formula & symmetry & case & functional & remark & result \\
\hline
YAl & Cmcm, orthorhombic & vacancies created by randomly removing Al atoms, c = 6.2/100 per lattice site, or 12% relative to Al sites only, static ions, directional average & PBEsol + Kubo-Greenwood & even the perfect host changes shape in PBEsol, so it may not keep this structure; many defects may have changed form on relaxing; a cell changed shape, which a film might not allow; not fully relaxed & residual (zero-temperature) resistivity 129 micro-ohm cm; residual resistivity per unit defect concentration 21 μΩ cm per % of sites \\
Zn at the symmetric (11-24)[1-100] tilt GB in Ru (hcp) & - & boundary loaded with 1.55 solute atoms per nm² & DFT (PBEsol) & the same calculation in r2SCAN missed its lab check & E_seg at the most stable site (reference: most stable site in bulk Ru, negative = bound) -0.75 eV \\
titanium disilicide (TiSi₂) & Fddd, orthorhombic & antimony diffusing by the vacancy mechanism, occupying the Si lattice site, associated with a missing Si atom, lattice constants in the order c > b > a & optB86b-vdW on r2SCAN geometries & the same calculation in r2SCAN missed its lab check & activation energy of diffusion at a fixed vacancy concentration 0.39 eV \\
In₂O₃ with an amorphous structure & - & In atom (bonded to 5 O; 2.94 Å from the defect) at interstitial H (charge -1; as a hydroxyl; nearest metals In at 2.6 Å, In at 2.7 Å, In at 2.7 Å, In at 2.9 Å and In at 2.9 Å) & r2SCAN meta-GGA & such values missed their lab check, which had only other elements; a learned potential made the glass; metals trap two of the electrons, and in HSE06 such forms are almost never as stable as charge +1; includes a lasting rearrangement of the glass & indium-115 quadrupolar coupling C_Q -153 MHz; asymmetry parameter η of the electric field gradient tensor 0.58 \\
reaction AlH(CH3)2* → Al(CH3)2* + H* on Al-terminated γ-TiAl(110) precovered with 7.3 Br per nm² & - & A = 1.37 nm² & rev-vdW-DF2 & the layer has a lower arrangement that the search missed; the barrier may be too high, as the path starts above the reactants' lowest state; the saddle has no imaginary mode on a rigid slab; the surface itself rearranges; may include a further rebuilding of the surface & Al-H separation at the saddle point for the dissociating bond 2.06 Å; transition-state net Bader charge of the adsorbate 0.05 e; ZPE correction to the forward barrier -0.08 eV \\
a-InGaZnO (In:Ga:Zn = 2:1:3) & - & O atom (bonded to 2 Ga and 1 Zn at 1.86 to 1.93 Å), quenched sample no. 4, free of defects & r2SCAN with semicore states & such values missed their lab check; a learned potential made the glass & C_Q(¹⁷O) 5.71 MHz \\
amorphous In-Ga-Zn oxide (In:Ga:Zn = 2:3:1) & - & O vacancy with one H 2.3 Å away (charge 0; as H on metal; the missing O was bonded to 2 In and 1 Ga; the metals nearest to the vacant site are Ga at 1.6 Å, In at 1.9 Å, In at 3.3 Å, In at 3.4 Å and Ga at 3.6 Å) & HSE06 hybrid DFT & not checked against measurements; a learned potential made the glass & energy of charge state q minus the mean energy of states q−1 and q+1 (q is never stable when positive) 1.17 eV \\
H_i near the a-Al₂O₃/1L-MoS₂ interface & - & site 0.1 Å deep in the MoS₂ monolayer from interface 2, bound to 1 O (charge +1) or to 1 Al (charge -1) & HSE06+D3(BJ) & one site in one model; this method missed its lab check & isotropic Mo-95 hyperfine coupling constant of the atom with the largest spin density, charge state 0 52.9 MHz \\